First-principles data

With r²SCAN, we obtain for a zirconium atom occupying a nickel lattice site (Zr_Ni) in nickel monoaluminide (space group Pm-3m) (remark: not checked against measurements; may not be converged with the cell's size) a formation energy relative to the most stable Zr site in the extreme Ni-rich limit, where a native defect has zero formation energy of 3.02 eV, a formation energy relative to the most stable Zr site in the extreme Al-rich limit, where a native defect has zero formation energy of 0.97 eV and a ΔEf relative to the most stable Zr site (midpoint chemical potentials) of 2.00 eV.
Calculations on interstitial Zr in CoSi2 (space group Fm-3m) with r²SCAN (remark: not checked against measurements) yield a formation energy relative to the most stable Zr site in the extreme Co-rich limit, where a native defect has zero formation energy of 0.21 eV, a formation energy relative to the most stable Zr site in the extreme Si-rich limit, where a native defect has zero formation energy of 0.00 eV and a ΔEf relative to the most stable Zr site (midpoint chemical potentials) of 0.00 eV.